Computed values

DFT (r2SCAN) run on SrHf2Ta4N10 in Amm2, orthorhombic finished: crystal density = 9.78 g/cm^3, formation energy ΔEcp relative to the most competing phases = 96 meV per atom, cohesive energy of the solid = 6.91 eV atom⁻¹
r2SCAN+rVV10 run on LaRu2Si2 in I4/mmm finished: crystal density = 7.46 g/cm^3, formation energy ΔEcp relative to the most competing phases = -107 meV per atom, cohesive energy of the solid = 6.39 eV atom⁻¹, electronic density of states at the Fermi level N(EF) = 0.38 per eV per atom
DFT (r2SCAN) run on bismuth scandate in I4/m, tetragonal finished: crystal density = 6.46 g/cm^3, cohesive energy of the solid = 5.46 eV atom⁻¹
DFT (r2SCAN) run on molybdenum dinitride in P-6m2, hexagonal finished: crystal density = 7.26 g/cm^3, formation energy ΔEcp relative to the most competing phases = 41 meV per atom, cohesive energy of the solid = 5.47 eV atom⁻¹
DFT-PBEsol run on MoC in Immm finished: crystal density = 8.75 g/cm^3, formation energy ΔEcp relative to the most competing phases = 132 meV per atom, electronic density of states at the Fermi level N(EF) = 0.33 per eV per atom; vs experiment: MoC (hexagonal close-packed): density 8.88 g/cm³ (theoretical density)
DFT (r2SCAN) run on YNb3O9 in P21, monoclinic finished: crystal density = 5.28 g/cm^3, formation energy ΔEcp relative to the most competing phases = 13 meV per atom, cohesive energy of the solid = 6.91 eV atom⁻¹
DFT (r2SCAN) run on RbTlCa2Re2O10 in P4/nmm finished: crystal density = 4.97 g/cm^3, formation energy ΔEcp relative to the most competing phases = 10 meV per atom, cohesive energy of the solid = 5.37 eV atom⁻¹
DFT (r2SCAN) run on MgZr2N3 in P-3m1, trigonal finished: crystal density = 5.91 g/cm^3, cohesive energy of the solid = 6.28 eV atom⁻¹, electronic density of states at the Fermi level N(EF) = 0.181 per eV per atom
r2SCAN+rVV10 run on K3TlPt2Te4 in C2 finished: crystal density = 6.47 g/cm^3, formation energy ΔEcp relative to the most competing phases = 15 meV per atom, cohesive energy of the solid = 3.50 eV atom⁻¹
DFT (r2SCAN) run on PdHf8Ti15O48 in Cm finished: crystal density = 6.08 g/cm^3, formation energy ΔEcp relative to the most competing phases = 52 meV per atom, cohesive energy of the solid = 6.95 eV atom⁻¹
DFT (r2SCAN) run on potassium tetrasilicate in P-1, triclinic finished: crystal density = 2.12 g/cm^3, formation energy ΔEcp relative to the most competing phases = 21 meV per atom, cohesive energy of the solid = 5.88 eV atom⁻¹; vs experiment: K2Si4O9 (phase not stated): density 2.335 g/cm³
DFT (r2SCAN) run on ZnTa3Se6 in P6322, hexagonal finished: crystal density = 8.72 g/cm^3, formation energy ΔEcp relative to the most competing phases = 22 meV per atom, cohesive energy of the solid = 4.92 eV atom⁻¹, electronic density of states at the Fermi level N(EF) = 0.31 per eV per atom
DFT (r2SCAN) run on GdRu2Si in Cmcm, orthorhombic finished: crystal density = 8.94 g/cm^3, formation energy ΔEcp relative to the most competing phases = 40 meV per atom, cohesive energy of the solid = 5.96 eV atom⁻¹, electronic density of states at the Fermi level N(EF) = 0.48 per eV per atom
r2SCAN+rVV10 run on TlZr2Se4 in Cmcm, orthorhombic finished: crystal density = 6.72 g/cm^3, formation energy ΔEcp relative to the most competing phases = 72 meV per atom, cohesive energy of the solid = 4.88 eV atom⁻¹, electronic density of states at the Fermi level N(EF) = 0.36 per eV per atom
DFT (r2SCAN) run on Ba2CdSeO6 in Fm-3m finished: crystal density = 6.84 g/cm^3, formation energy ΔEcp relative to the most competing phases = 37 meV per atom, cohesive energy of the solid = 4.38 eV atom⁻¹
DFT (r2SCAN) run on face-centered cubic zirconium, spin-restricted finished: crystal density = 6.49 g/cm^3, cohesive energy of the solid = 5.62 eV atom⁻¹, electronic density of states at the Fermi level N(EF) = 1.431 per eV per atom; vs experiment: Zr (P63/mmc): cohesive energy 6.31 eV per atom (sublimation energy); Zr (hexagonal, P63/mmc): density 6.49 g/cm³
r2SCAN+rVV10 run on LiInSe2 in Pna21 finished: crystal density = 4.47 g/cm^3, formation energy ΔEcp relative to the most competing phases = -55 meV per atom, cohesive energy of the solid = 3.44 eV atom⁻¹; vs experiment: density 4.47 g/cm³ (orthorhombic)
DFT (r2SCAN) run on CaB5O7F3 in Cmc21 finished: crystal density = 2.65 g/cm^3, formation energy ΔEcp relative to the most competing phases = -21 meV per atom, cohesive energy of the solid = 6.42 eV atom⁻¹
DFT (r2SCAN) run on WTeSe in P63mc, hexagonal finished: crystal density = 8.97 g/cm^3, formation energy ΔEcp relative to the most competing phases = 49 meV per atom, cohesive energy of the solid = 4.57 eV atom⁻¹
r2SCAN+rVV10 run on Ca2YAgAsBr5 in P3m1 finished: crystal density = 4.23 g/cm^3, formation energy ΔEcp relative to the most competing phases = 67 meV per atom, cohesive energy of the solid = 4.08 eV atom⁻¹
DFT (r2SCAN) run on FeB3 in P21/m, monoclinic finished: crystal density = 5.08 g/cm^3, formation energy ΔEcp relative to the most competing phases = 36 meV per atom, cohesive energy of the solid = 5.91 eV atom⁻¹, electronic density of states at the Fermi level N(EF) = 0.04 per eV per atom
DFT (r2SCAN) run on PdRhTe2 in P-3m1, trigonal finished: crystal density = 9.20 g/cm^3, formation energy ΔEcp relative to the most competing phases = 52 meV per atom, cohesive energy of the solid = 3.88 eV atom⁻¹, electronic density of states at the Fermi level N(EF) = 0.54 per eV per atom
DFT (r2SCAN) run on NaGaH3 in P21/c, monoclinic finished: crystal density = 2.39 g/cm^3, formation energy ΔEcp relative to the most competing phases = 2 meV per atom, cohesive energy of the solid = 2.37 eV atom⁻¹
r2SCAN+rVV10 run on Li3Rh4AgCd4Sn4 in P-43m, cubic finished: crystal density = 9.08 g/cm^3, formation energy ΔEcp relative to the most competing phases = 54 meV per atom, cohesive energy of the solid = 3.49 eV atom⁻¹, electronic density of states at the Fermi level N(EF) = 0.43 per eV per atom
r2SCAN+U run on Fe3CrO6 in I-4m2 finished: crystal density = 4.78 g/cm^3, formation energy ΔEcp relative to the most competing phases = 52 meV per atom
r2SCAN+D4 run on SiTeS in P21/c, monoclinic finished: crystal density = 3.51 g/cm^3, formation energy ΔEcp relative to the most competing phases = 26 meV per atom
r2SCAN+rVV10 run on yttrium monoxide in R-3m, rhombohedral finished: crystal density = 4.86 g/cm^3, formation energy ΔEcp relative to the most competing phases = 86 meV per atom, cohesive energy of the solid = 6.78 eV atom⁻¹, electronic density of states at the Fermi level N(EF) = 0.18 per eV per atom
DFT (r2SCAN) run on Pa2SnO6 in P-1, triclinic finished: crystal density = 8.66 g/cm^3, formation energy ΔEcp relative to the most competing phases = 56 meV per atom, cohesive energy of the solid = 6.92 eV atom⁻¹
DFT-PBEsol run on TmHfN2 in R-3m finished: crystal density = 12.74 g/cm^3, formation energy ΔEcp relative to the most competing phases = -15 meV per atom, electronic density of states at the Fermi level N(EF) = 0.21 per eV per atom
DFT (r2SCAN) run on LaSc3TaCN4 in C2/m, monoclinic finished: crystal density = 6.72 g/cm^3, formation energy ΔEcp relative to the most competing phases = 131 meV per atom, cohesive energy of the solid = 6.70 eV atom⁻¹, electronic density of states at the Fermi level N(EF) = 0.15 per eV per atom
DFT (r2SCAN) run on Ti4Pt2C3 in P-3m1 finished: crystal density = 9.41 g/cm^3, formation energy ΔEcp relative to the most competing phases = 72 meV per atom, cohesive energy of the solid = 6.79 eV atom⁻¹, electronic density of states at the Fermi level N(EF) = 0.32 per eV per atom
DFT (r2SCAN) run on Ti2PSe2 in R-3m, rhombohedral finished: crystal density = 4.77 g/cm^3, formation energy ΔEcp relative to the most competing phases = 15 meV per atom, cohesive energy of the solid = 4.85 eV atom⁻¹, electronic density of states at the Fermi level N(EF) = 0.40 per eV per atom